amorphous InGaZnO4, Zn atom (bonded to 4 O; to 5 O without the defect; 2.38 Å from the defect) at an O vacancy (charge 0; the missing O was bonded to 1 In, 1 Ga and 2 Zn; nearest metals In at 1.7 Å, Ga at 1.7 Å, Zn at 2.4 Å, Zn at 2.8 Å and In at 3.6 Å)
functional: LAK on r²SCAN geometries
remark: such values missed their lab check; a learned potential made the glass
⁶⁷Zn NMR quadrupolar coupling parameter C_Q: 25.4 MHz